(2×1) Si(100) with one fluorine atom chemisorbed on each atom of the surface dimers, etch step (*Si)2(*SiF)SnF + HF(g) → (*Si)2SnF2 + *SiHF (HF breaking the Sn-Si dimer bond; Sn in place of the reacting Si atom), cell area 1.18 nm²; r2SCAN+rVV10; Sn–F distance of the newly created bond at the product geometry 1.92 Å; Si–H distance of the newly created bond at the product geometry 1.49 Å
α-cristobalite SiO2(101) surface with 4.9 single silanols/nm², etch step (*O)2SnF2 + HF(g) → (*O)SnF3···*OH (HF adding across the Sn-O back bond; once the site has reacted with 1 HF; Sn in place of the reacting Si atom; the site also has a dative bond to *OH), cell area 1.63 nm²; r2SCAN+rVV10; Sn–F distance of the newly created bond at the product geometry 1.94 Å; O–H distance of the newly created bond at the product geometry 0.97 Å